CdCoOS in P4/nmm, no. 129; MS2; near-Fermi-level density of states (DOS, window half-width ≈ 0.2 eV) 0.251 states/eV per atom; spin polarization ratio near the Fermi energy 3.13 %; largest single-site spin moment (m$_{max}$) 2.252 μB
Ga$_{2}$Mg$_{5}$Bi in I4/mmm, no. 139; HSE06; near-Fermi-level density of states (DOS, window half-width ≈ 0.2 eV) 0.391 states/eV per atom
MgCoIrSn in F$\bar{4}$3m, no. 216, cell parameters taken from MgRuIrSn; MS-B86bl; near-Fermi-level density of states (DOS, window half-width ≈ 0.2 eV) 0.459 states/eV per atom; Fermi velocity averaged over the Fermi surface 5.740 10⁵ m/s; spin polarization ratio near the Fermi energy 0.89 %; largest single-site spin moment (m$_{max}$) 1.337 μB
TaNi in Pm-3m, on the lattice of TaCu; r2SCAN; near-Fermi-level density of states (DOS, window half-width ≈ 0.2 eV) 0.953 states/eV per atom; spin polarization ratio near the Fermi energy -23.57 %; largest single-site spin moment (m$_{max}$) 0.453 μB
NiAgPd$_{2}$Au$_{2}$ in P3m1, no. 156; WC; near-Fermi-level density of states (DOS, window half-width ≈ 0.2 eV) 1.001 states/eV per atom; largest single-site spin moment (m$_{max}$) 0.358 μB
Fe5Co2Ni in Cmm2, -2% uniaxial strain along [100]; PBEsol; near-Fermi-level density of states (DOS, window half-width ≈ 0.2 eV) 1.144 states/eV per atom; spin polarization ratio near the Fermi energy -32.11 %; largest single-site spin moment (m$_{max}$) 2.398 μB; strain energy E$_{s}$ 1.449 meV per atom; σ (uniaxial, tension positive) -2.170 GPa
Ta$_{4}$W$_{2}$Mo$_{3}$ in P$\bar{3}$m1, no. 164; r2SCAN; near-Fermi-level density of states (DOS, window half-width ≈ 0.2 eV) 0.604 states/eV per atom
Co$_{5}$Al$_{4}$Ge in P4/mmm, no. 123; PBEsol+SOC; near-Fermi-level density of states (DOS, window half-width ≈ 0.2 eV) 0.511 states/eV per atom; largest single-site spin moment (m$_{max}$) 0.546 μB; maximum absolute m$_{orb}$ over all atomic sites 0.020 μB
Nb5CN4 in R-3m, at 3 GPa; PBEsol (remark: doubtful); near-Fermi-level density of states (DOS, window half-width ≈ 0.2 eV) 0.477 states/eV per atom
CTi$_{2}$ in P$\bar{3}$m1, no. 164, cell parameters taken from CV$_{2}$; HSE06; near-Fermi-level density of states (DOS, window half-width ≈ 0.2 eV) 0.365 states/eV per atom; Fermi velocity averaged over the Fermi surface 4.166 10⁵ m/s; modulus of rigidity (Hill average) 125.1 GPa; VRH Young's modulus 330.8 GPa; elastic stiffness coefficient c$_{11}$ 626.0 GPa; elastic stiffness coefficient c$_{12}$ 149.9 GPa
Mn3Co3Ni2 in Immm, +3% biaxial strain in the (100) plane, other dimensions held; HSE06; near-Fermi-level density of states (DOS, window half-width ≈ 0.2 eV) 0.503 states/eV per atom; spin polarization ratio near the Fermi energy -60.10 %; largest single-site spin moment (m$_{max}$) 3.681 μB
Rh$_{4}$Cu$_{2}$In$_{2}$BC in I4/mmm, no. 139; AM05; near-Fermi-level density of states (DOS, window half-width ≈ 0.2 eV) 0.333 states/eV per atom